1. diamond cubic elemental silicon, Hᵢ-Oᵢ associate, charge 0, spin 1/2, about Cs symmetry, nucleus: Si with 1 O at 1.65 Å and 3 Si at 2.33 to 2.35 Å, 4.47 Å from the atom with the most spin: PBEsol on HSE06 geometries (remark: this charge is never the stable one; probably depends on the cell's size) atomic spin population (Voronoi partitioning) 0.011 electrons